First-principles data

According to GGA-PBEsol, PdAsN in P213 has an energy of mixing ΔE_mix (reference states: PdN2 and PdAs2, both in space group Pa-3) of 143.8 meV atom⁻¹.